Calculated properties

Ba6AuP2N [P21/c]; r2SCAN+rVV10; per-atom electron population of the occupied Ba(5p) states: 6.0; centroid of the occupied Ba 5p PDOS (E_F = 0): -14.18 eV; per-atom electron population of the occupied Au(5d) states: 9.8; centroid of the occupied Au 5d PDOS (E_F = 0): -4.87 eV; per-atom electron population of the occupied P(3p) states: 4.8; centroid of the occupied P 3p PDOS (E_F = 0): -2.05 eV